We ran DFT (PBEsol) on Ti3VC2P2 (space group P-3m1) and found that its volume is 12 Å³ per atom.
We ran r2SCAN+rVV10 on RuF2Cl2 (space group Cmmm) (remark: not the ground state) and found that its volume is 17 Å³ per atom.